DFT results

1. SrCuNiP₂ (F222), F222 atomic arrangement: PET-OMat-S (machine-learned potential) transverse speed of sound in a polycrystal 3.230 km/s, elastic Debye temperature 422.6 K
2. Ag₃NbSeTe₃ (Ima2), 42% unlike-species pairs, Cm ordering: MACE-MPA-0 (machine-learned potential) transverse speed of sound in a polycrystal 1.382 km/s, elastic Debye temperature 142.8 K
3. Co3Pd2 (P4/mmm): r²SCAN transverse speed of sound in a polycrystal 2.326 km/s, elastic Debye temperature 335.0 K
4. CaGdSeS (P4mm): r²SCAN (remark: not the ground state) transverse speed of sound in a polycrystal 2.918 km/s, elastic Debye temperature 335.0 K
5. B₂AsN (P-4m2): r²SCAN transverse speed of sound in a polycrystal 5.920 km/s, elastic Debye temperature 918.9 K
6. Co₂VSi₂ (I4/mmm), cell parameters taken from Co₂ZrSi₂: r²SCAN transverse speed of sound in a polycrystal 3.217 km/s, elastic Debye temperature 452.1 K
7. Si₃CSe₈ (C2): vdW-DF2 transverse speed of sound in a polycrystal 1.333 km/s, elastic Debye temperature 141.0 K
8. VMnFeGa (F-43m): r²SCAN (remark: doubtful) transverse speed of sound in a polycrystal 2.305 km/s, elastic Debye temperature 325.9 K
9. Ti2MoIr2CoAl2 (P-4m2): r²SCAN (remark: doubtful) transverse speed of sound in a polycrystal 3.067 km/s, elastic Debye temperature 421.9 K
10. Y₂PbSi (Amm2): r²SCAN transverse speed of sound in a polycrystal 2.571 km/s, elastic Debye temperature 289.1 K
11. TaCoGe (P4222): MACE-MPA-0 (machine-learned potential) transverse speed of sound in a polycrystal 2.213 km/s, elastic Debye temperature 293.3 K
12. MnRu₅Ga₄ (P4/mmm), cell parameters taken from MnCo₅Ga₄: GGA-PBEsol transverse speed of sound in a polycrystal 3.782 km/s, elastic Debye temperature 560.7 K
13. CuPt₄Ni₃ (I4/mmm): r²SCAN transverse speed of sound in a polycrystal 2.394 km/s, elastic Debye temperature 337.8 K
14. Cu₂Ga₂STe₃ (Pc), 42% unlike-species pairs, P1 ordering: MACE-MPA-0 (machine-learned potential) transverse speed of sound in a polycrystal 2.024 km/s, elastic Debye temperature 227.5 K
15. Mo₃Co₂Cu₃ (R32), cell parameters taken from Mo₃Rh₂Cu₃: GGA-PBEsol transverse speed of sound in a polycrystal 2.447 km/s, elastic Debye temperature 342.3 K
16. V2Al (Cmcm): r²SCAN transverse speed of sound in a polycrystal 3.700 km/s, elastic Debye temperature 513.5 K